formula, functional, mean phonon frequency (Y) [cm-1], mean phonon frequency (Cr) [cm-1], mean phonon frequency (O) [cm-1]
orthorhombic yttrium chromite, r2SCAN+U, 185, 328, 446